Calculated properties

The reaction MoCl5 → MoCl4* + Cl* at a full inhibitor layer of 3-hexyne (bound by hexyne → C6H9* + ½ H2; 3.0 per nm²), less one molecule per cell, on bare Pt(111) (1.67 nm² cell, gas at 10 Pa) was studied in transition-state theory on r2SCAN+rVV10 (remark: not checked against measurements; an unconfirmed saddle; the product can fall back, so it assumes a further step that takes 1 s; with estimated vibrations), where its log₁₀ of the net reaction rate per surface site (s⁻¹) at 250 °C, side reactions ignored equals -2.1, its log₁₀ of the net reaction rate per surface site (s⁻¹) at 400 °C, side reactions ignored equals -1.5 and its log₁₀ of the net reaction rate per surface site (s⁻¹) at 550 °C, side reactions ignored equals -3.0.